First-principles data

(21-30) AcSi2 surface [No. 191]
functional: r2SCAN+rVV10
surface energy: 0.86 J/m²

La2CuO2(O2)2 [No. 2]
functional: r2SCAN+U+rVV10
volume: 12.3 Å³ per atom

Ca23ZrW7PoO48 [No. 2]
functional: r2SCAN
bulk modulus: 132 GPa

(102) Zr3Ru2OsB3 surface [No. 38]
functional: r2SCAN
surface energy: 2.74 J/m²

LuWO5 [C2/c]
functional: HSE06
calculated band gap: 3.15 eV

Sc4TaC4 [No. 12]
functional: r2SCAN
shear modulus: 114 GPa
Young's modulus: 272 GPa

ordered ThGe0.125Si0.875 [No. 8]
functional: r2SCAN
mean energy of a set of vacancies: 2.01 eV

KBa3BiZn2Ge3O14 [No. 4], element: O
functional: r2SCAN
energy of a vacancy of O in a face: -0.91 eV